{"compound": "Si dangling-bond defect of the Si_2O≡Si type near the interface of HfO₂ on Si(001)", "system": "0.4 Å into the Si from interface 1, the upper (001) face of Si against HfO2, total charge 0, reaction: Si• + H2 → Si-H + H", "method": "RPBE + transition-state theory with a kT/h prefactor", "remark": "one path at one site in one model; the released atom ends up bonded, not free; the same calculation in HSE06 missed its lab check", "base-10 logarithm of the zero-point-corrected forward rate in s⁻¹ at 125 °C": 4.1, "base-10 logarithm of the zero-point-corrected forward rate in s⁻¹ at 400 °C": 7.9}